Nb5Ru3 (P4/mmm), neutral niobium on the ruthenium site (site 2 of 2), 32-atom simulation cell
functional: vdW-DF3-opt2
density of states within about 0.4 eV of the Fermi level: 1.005 states/eV per atom

As2Te3 (P-1), bismuth-on-arsenic substitution, 1-in-18 replacement
functional: r2SCAN+D3(BJ)
substitution energy: -0.47 eV

full-Heusler Co2MnGa, niobium-on-gallium substitution, 1-in-8 replacement
functional: DFT-PBEsol
density of states within about 0.4 eV of the Fermi level: 0.608 states/eV per atom
spin polarisation near the Fermi level: 59.79 %
net spin moment of the cell: 34.05 μB
largest spin moment on one atom: 2.783 μB

ZrIBr2 (Cmcm), selenium-on-bromine substitution, 1-in-16 replacement
functional: r2SCAN+D3(BJ)+SOC
density of states within about 0.4 eV of the Fermi level: 0.182 states/eV per atom